Simulation summary

a bilayer of BiTeBr (Te-Bi-Br from the bottom) on BiTeBr (Br-Bi-Te from the bottom) sliding from AcB CaB to AcB AbC stacking (sites lettered from the bottom, anions in capitals) was studied in LDA (remark: the same calculation in r2SCAN+rVV10 missed its lab check), where its FK-model width of a shear domain boundary equals 2.23 nm.
the AbBcBbA BcCaCcB → AbBcBbA CaAbAaC interlayer slide in parallel bilayer WSi2N4 (1 GPa pressure applied perpendicular to the layers, first letter is the lowest site, anion sites in capitals) was studied in optB86b-vdW (remark: the same calculation in r2SCAN+rVV10 missed its lab check), where its FK-model width of a shear domain boundary equals 6.47 nm.
R-type (parallel) bilayer GaSe sliding from the AbbA BccB state to the AbbA CaaC state (8 GPa pressure applied perpendicular to the layers, first letter is the lowest site, anion sites in capitals) was studied in optB86b-vdW (remark: the same calculation in r2SCAN+rVV10 missed its lab check; sensitive to the choice of valence shells), where its FK-model width of a shear domain boundary equals 1.75 nm.
Within r²SCAN+rVV10, an antiparallel bilayer of ZnCl2 in the CdI2 structure undergoing interlayer sliding from AbC AcB to AbC BaC stacking (stacking sequence read from the bottom up, capital letters denote anions) (remark: this method missed its lab check; rough, as the fitted sliding curve is poor) is found to have a FK-model width of a shear domain boundary of 3.25 nm.